Al–F group in place of an Al–O• dangling bond near the interface of amorphous Al2O3 on monolayer WSe2, within non-crystalline Al2O3, 1.2 Å from interface no. 2 by r2SCAN+rVV10 (remark: one site in one model; shallow levels aren't counted; includes a wider rearrangement of the stack) → stable charge state across the band gap of monolayer WSe2 0.00 e